{"formula": "adsorbed Ta monomer on Cu(111) stretched biaxially by 3%", "xc": "PBEsol", "remark": "the same calculation in r2SCAN+rVV10 missed its lab check on metal adatoms", "adsorption energy from the free atom (negative if bound) [eV]": -4.623}
{"formula": "isolated Cu adatom on Al(111) with 25% Sn in the top layer", "xc": "RPBE", "remark": "the same calculation in r2SCAN+rVV10 missed its lab check on metal adatoms; the adatom is metastable, as it's lower once it enters or rearranges the surface; the added element's arrangement is assumed", "adsorption energy from the free atom (negative if bound) [eV]": -2.588}
{"formula": "isolated Ga adatom on Au(111)", "xc": "RPBE", "remark": "the same calculation in r2SCAN+rVV10 missed its lab check on metal adatoms", "adsorption energy from the free atom (negative if bound) [eV]": -2.340}
{"formula": "a single Fe adatom on Pd(100)", "xc": "PBEsol", "remark": "the same calculation in r2SCAN+rVV10 missed its lab check on metal adatoms", "adsorption energy from the free atom (negative if bound) [eV]": -5.267}
{"formula": "isolated Pd atom on a single MoSe2 layer", "xc": "PBEsol", "remark": "the same calculation in r2SCAN+rVV10 missed its lab check on metal adatoms", "adsorption energy from the free atom (negative if bound) [eV]": -2.589}
{"formula": "a single F adatom on Ag(100)", "xc": "r2SCAN+rVV10", "remark": "not checked against measurements", "adsorption energy from the free atom (negative if bound) [eV]": -3.899}
{"formula": "single Co adatom on Co(0001) with 25% of the surface-layer atoms replaced by Ga", "xc": "RPBE", "remark": "the same calculation in r2SCAN+rVV10 missed its lab check on metal adatoms; the added element's arrangement is assumed", "adsorption energy from the free atom (negative if bound) [eV]": -3.226}